According to optB88-vdW//r²SCAN+rVV10, the reaction SiH3Me → SiH2Me* + H* (SiH3Me = methylsilane) on amorphous Al2O3 surface bearing 7.2 OH groups per nm² (1.11 nm² supercell) (remark: r2SCAN+rVV10 missed its lab check on barriers; one patch of a glass that a learned potential made; the slab has a lower form) has a transition-state energy relative to the separated reactants of 0.47 eV.
At the HSE06-D3(BJ)//r²SCAN+rVV10 level, the reaction O-H* + Hf(NMe2)4 → O-Hf(NMe2)3* + HNMe2 (Hf(NMe2)4 = tetrakis(dimethylamido)hafnium) at a full inhibitor layer of trichloro(propyl)silane (bound by Si(nPr)Cl3 + H* → SiC3H7Cl2* + HCl; 2.5 per nm²), less one molecule per cell, on amorphous HfO2 surface bearing 6.7 OH groups per nm² (1.19 nm² supercell) (remark: not checked against measurements; a surface atom is drawn up, over an unknown barrier; from a constrained structure, not a true saddle; one patch of a glass that a learned potential made; the top may be a constrained point on the way into the layer) shows a transition-state energy relative to the separated reactants of 0.13 eV, an activation energy from the adsorbed state of 1.27 eV and a TS energy on the inhibited surface relative to that on the uninhibited surface, each at its best site of 2.19 eV.
At the r²SCAN+rVV10 level, the reaction [C5H7O2]* + HfCp2Cl2 → Cl* + [C5H7O2]Hf(C5H5)2Cl (HfCp2Cl2 = dichlorobis(cyclopentadienyl)hafnium) at a full inhibitor layer of acetylacetone (enol) (bound by Hacac + NH2* → C5H7O2* + NH3; 3.4 per nm²), less one molecule per cell, on a-Si3N4 with an areal density of 4.3 per nm² for NH2 and 4.3 per nm² for NH (1.16 nm² supercell) (remark: not checked against measurements; a higher saddle may lie on the way; from a constrained structure, not a true saddle; its edge-sharing tetrahedra may be unusually reactive; one patch of a glass that a learned potential made; the slab has a lower form) shows a transition-state energy relative to the separated reactants of 2.79 eV and an activation energy from the adsorbed state of 3.76 eV.
At the optB88-vdW//r²SCAN+rVV10 level, the reaction [C5H7O2]* + Ru(EtCp)2 → EtCp* + [C5H7O2]Ru(EtCp)* (Ru(EtCp)2 = bis(ethylcyclopentadienyl)ruthenium) at a full inhibitor layer of acetylacetone (enol) (bound by Hacac + OH* → C5H7O2* + H2O; 3.1 per nm²), less one molecule per cell, on amorphous Ta2O5 with 4.7 OH per nm² (1.27 nm² cell) (remark: not checked against measurements; a lower path may exist; from a constrained structure, not a true saddle; one patch of a glass that a learned potential made; the constraint may raise the top; the slab has a lower form) shows a transition-state energy relative to the separated reactants of 2.91 eV and an activation energy from the adsorbed state of 4.29 eV.
According to rev-vdW-DF2//r²SCAN+rVV10, the reaction RuO4 → RuO3* + O* at a full inhibitor layer of HCOOH (bound by HCOOH → CHO2* + ½ H2; 5.6 per nm²), less one molecule per cell, on clean (100) surface of TiN (1.78 nm² supercell) (remark: not checked against measurements) has a transition-state energy relative to the separated reactants of -3.24 eV, an activation energy from the adsorbed state of 0.54 eV, a TS energy on the inhibited surface relative to that on the uninhibited surface, each at its best site of 2.38 eV and an adsorbed-product state energy with respect to the isolated reactants of -3.33 eV.
According to optB88-vdW//r²SCAN+rVV10, the reaction MoCl5 → MoCl4* + Cl* at a full inhibitor layer of (dimethylamino)trimethylsilane (bound by SiMe3(NMe2) + H* → SiC3H9* + C2H7N; 3.0 per nm²) on hydroxylated m-ZrO2(-111) surface (4.5 bridging OH/nm²) (1.33 nm² supercell) (remark: not checked against measurements; from a constrained structure, not a true saddle; the top may be a constrained point on the way into the layer) has a transition-state energy relative to the separated reactants of 0.72 eV and a TS energy on the inhibited surface relative to that on the uninhibited surface, each at its best site of 3.45 eV.
According to rev-vdW-DF2//r²SCAN+rVV10, the reaction Ru(tmm)(CO)3 → C7H5O3Ru* + H* (by C-H scission; Ru(tmm)(CO)3 = tricarbonyl(trimethylenemethane)ruthenium) at a full inhibitor layer of benzenethiol (bound by PhSH → C6H5* + S* + ½ H2; 1.9 per nm²) on bare Ru(0001) (1.57 nm² cell) (remark: not checked against measurements; the inhibitors move aside, over an unknown barrier) has a transition-state energy relative to the separated reactants of 1.22 eV, an activation energy from the adsorbed state of 1.74 eV, a TS energy on the inhibited surface relative to that on the uninhibited surface, each at its best site of 4.25 eV and an adsorbed-product state energy with respect to the isolated reactants of 0.86 eV.
At the r²SCAN+rVV10 level, the reaction C4H9S* + H2O → BuSH + OH* at a full inhibitor layer of butanethiol (bound by BuSH → C4H9S* + ½ H2; 6.1 per nm²) on pristine Cu(111) (1.48 nm² supercell) (remark: this method missed its lab check on layers' densities and losses; a higher saddle may lie on the way) shows a transition-state energy relative to the separated reactants of 0.93 eV and a highest energy barrier from a minimum lying on the path itself of 0.83 eV.
According to optB88-vdW//r²SCAN+rVV10, the reaction Zr(NMe2)4 → C8H23N4Zr* + H* (by C-H scission; Zr(NMe2)4 = tetrakis(dimethylamido)zirconium) at a full inhibitor layer of acetylacetone (enol) (bound by Hacac → C5H7O2* + ½ H2; 2.7 per nm²) on pristine W(110) (1.48 nm² supercell) (remark: not checked against measurements; an unconfirmed saddle) has a transition-state energy relative to the separated reactants of 1.06 eV, an activation energy from the adsorbed state of 2.01 eV and a TS energy on the inhibited surface relative to that on the uninhibited surface, each at its best site of 4.15 eV.
At the optB88-vdW//r²SCAN+rVV10 level, the reaction O-H* + Ru(acac)2(CO)2 → O-Ru(acac)(CO)2* + Hacac (Ru(acac)2(CO)2 = bis(acetylacetonato)dicarbonylruthenium) at a full inhibitor layer of bis(dimethylamino)dimethylsilane (bound by SiMe2(NMe2)2 + H* → SiC4H12N* + C2H7N; 0.7 per nm²) on methylated amorphous SiO2 (a model of SiOCH), with 2.8 Si-CH3 and 1.4 OH per nm² (1.45 nm² cell) (remark: not checked against measurements; from a constrained structure, not a true saddle; one patch of a glass that a learned potential made; the slab may have a lower form) shows a transition-state energy relative to the separated reactants of 0.25 eV, an activation energy from the adsorbed state of 1.36 eV and a TS energy on the inhibited surface relative to that on the uninhibited surface, each at its best site of 0.28 eV.
According to HSE06-D3(BJ)//r²SCAN+rVV10, the reaction Hacac → acac* + H* (by O-H scission; Hacac = acetylacetone (enol)) on amorphous MoO3 with 4.1 OH per nm² (a model of molybdenum's native oxide) (1.46 nm² cell) (remark: r2SCAN+rVV10 missed its lab check on barriers; one patch of a glass that a learned potential made) has a transition-state energy relative to the separated reactants of -0.51 eV.
According to optB88-vdW//r²SCAN+rVV10, the reaction HfCp2Me2 → Hf(C5H5)Me2* + C5H5* (HfCp2Me2 = bis(cyclopentadienyl)dimethylhafnium) on bare (001) face of TiSi2 in the C54 structure (Strukturbericht notation) (1.57 nm² supercell) (remark: r2SCAN+rVV10 missed its lab check on barriers; other bonds change too; the saddle may be that of another motion; the slab has a lower form) has a transition-state energy relative to the separated reactants of -1.08 eV.
According to r²SCAN+rVV10, the reaction Si-Si + H2O → Si-OH + H-Si of one molecule with one Si-Si bond in hydrogenated amorphous Si network (H12Si108) in which 10% of the atoms are H (minimum encountered when sampling such bonds) (remark: barely checked against measurements; a learned potential made the glass; some cells of the glass have a lower form; probably about 0.2 eV too low, to judge by coupled cluster on molecules) has a relative TS energy ΔETS (w.r.t. the gas-phase reactant and guest-free glass) of 0.61 eV.
According to HSE06-D3(BJ)//r²SCAN+rVV10, the reaction O-[C6H11]* + MoCl5 → O-MoCl4* + [C6H11]Cl at a full inhibitor layer of 3-hexyne (bound by hexyne + H* → C6H11*; 2.7 per nm²) on amorphous TiO2 surface bearing 4.1 OH groups per nm² (1.46 nm² supercell) (remark: not checked against measurements; an unconfirmed saddle; one patch of a glass that a learned potential made) has a transition-state energy relative to the separated reactants of 0.33 eV and an activation energy from the adsorbed state of 1.64 eV.
According to r²SCAN+rVV10, the reaction Mg-O + H2O → Mg-OH + H-O of one molecule with one Mg-O bond in CaMgSi2O6 glass (at one 1.91 Å bond picked as typical, with the attacked Mg bonded to 4 O, and the leaving O to 1 Si, 1 Mg and 1 Ca at angles of 98° and 142° to the bond) (remark: barely checked against measurements; a learned potential made the glass; other bonds change too; probably about 0.2 eV too low, to judge by coupled cluster on molecules; the search is unsure in glasses with a metal; the attacked bond doesn't fully break) has a relative TS energy ΔETS (w.r.t. the gas-phase reactant and guest-free glass) of 1.08 eV.
At the r²SCAN+rVV10 level, the reaction MoO2Cl2 → MoOCl2* + O* at a full inhibitor layer of acetylacetone (enol) (bound by Hacac → C5H7O2* + ½ H2; 3.3 per nm²) on pristine Mo(110) (1.54 nm² supercell) (remark: not checked against measurements; from a constrained structure, not a true saddle; the inhibitors move aside, over an unknown barrier; the top may be a constrained point on the way into the layer) shows a transition-state energy relative to the separated reactants of -0.49 eV and a TS energy on the inhibited surface relative to that on the uninhibited surface, each at its best site of 4.67 eV.